Computed values

When sodium tin tribromide (Cmc2$_{1}$, orthorhombic) is calculated with r²SCAN+rVV10, the mean atomic volume is 32 Å³/atom. When Cd$_{2}$KRbBr$_{6}$ (C2/c, monoclinic) is calculated with r²SCAN+rVV10, the E_above_hull is 88 meV per atom, the energy of cohesion is 2.70 eV/atom and the mass density is 4.15 g cm⁻³. We ran r2SCAN meta-GGA on Al$_{3}$PdLa$_{2}$ (P6$_{3}$/mmc, hexagonal) and found that its width of the photon-energy range with hyperbolic dispersion is 0.00 eV and its mean interband ε″ (800–2500 nm) is 42. Measurements on CuSO4 (chalcocyanite, Pnma) find a density of 3.902 g/cm³ (synthetic, from X-ray cell). When cupric sulfate (C2/c, monoclinic) is calculated with r2SCAN meta-GGA, the G-modulus is 20.1 GPa, the modulus of elasticity is 49.1 GPa, the transverse contraction ratio is 0.22, the mass density is 3.45 g cm⁻³, the hydrostatic bulk modulus is 26.3 GPa and the universal anisotropy factor A$_{U}$ is 7.0.